PBEsol on HSE06 geometries predicts that Fe on Ga's site next to P on N's site in wurtzite GaN in P63mc (charge 0, spin 5/2, about C3v symmetry, nucleus: Ga with 4 N at 1.94 to 1.96 Å, 3.22 Å from the atom with the most spin, mean of 6 alike) (remark: the isotropic part lacks core polarization) has a Fermi contact term for ⁶⁹Ga of 11.7 MHz and an axial hyperfine coupling constant b of ⁶⁹Ga (with A∥ = a + 2b) of 1.16 MHz.